W5Mo [C2/m] by DFT (PBEsol) → volume 15.7 Å³ per atom
Hf5ZrTi2N4 [P1], B substituting for N (next to 3 Hf, 2 Ti and 1 Zr), 1 in 12 by WC → electronic density of states near the Fermi level (within about 0.4 eV) 0.486 states/eV per atom
Y5Al3C4 [P4/mbm], Si substituting for C (next to 1 Al), 1 in 16 by r2SCAN+SOC (remark: doubtful: it includes the strain energy of another functional's geometry) → ΔE_sub 2.00 eV
β-V2O5 [P21/m], Br substituting for O (site 5 of 5), 1 in 20 by TASK → total magnetization of the cell 1 μB, maximum atom-resolved spin moment 0.375 μB
LaScMn6Rh6P8 [P-6m2] by DFT (PBEsol) → enthalpy of formation -0.88 eV/atom
HfCoSn [P-62c], neutral Sn-on-Co antisite (10-fold site), 36-atom cell, from the pure elements by WC (remark: doubtful: it includes the strain energy of another functional's geometry) → E_f 1.83 eV
NaLiTiCrSe4 [P2/m] by WC → calculated band gap 0.00 eV
TaVSi2As2 [P4mm] by DFT (r2SCAN) → lattice parameter along the a axis 3.446 Å, unit-cell parameter c 7.670 Å
Pd2Au2Al [I4/mmm], In_{Al}, 1 in 5 by DFT (r2SCAN) → ΔE_sub 1.28 eV
MnFe3CoNi(110) [P4mm], 6.9 Å film by HSEsol → net spin moment 2.57 μ_B/atom
SrRuOsO6 [P312] by r2SCANh (remark: doubtful: a missing or small moment may come from starting with too little spin, or none) → calculated maximum gap around the Fermi energy 0.487 eV, calculated energy gap between occupied and unoccupied states 0.487 eV, maximum atom-resolved spin moment 0.006 μB
Ir2In3(0001) [P-3m1], 22.0 Å film by WC (remark: doubtful: it includes the strain energy of another functional's geometry) → specific surface energy 1.12 J/m²
Ba2HfTe4 [P21/m], substitutional vanadium impurity at the hafnium site, 1 in 4 by hybrid DFT (HSE06) (remark: doubtful) → calculated maximum gap around the Fermi energy 1.511 eV
lanthanum lutetium oxide(11-20) [P3m1], 7.5 Å film by DFT (r2SCAN) → specific surface energy 1.16 J/m²
HfIrCoIn(110) [F-43m], 9.0 Å film by DFT (PBEsol) → mean nearest-neighbor separation 2.603 Å, z_max − z_min of the slab's atomic positions 7.361 Å, shortest interatomic distance d_min 2.514 Å
ordered Cd0.5Hg0.5S0.5Se0.5(11-20) [P3m1], 8.5 Å film by hybrid DFT (HSE06) → calculated lowest direct band-gap energy E_dir 2.076 eV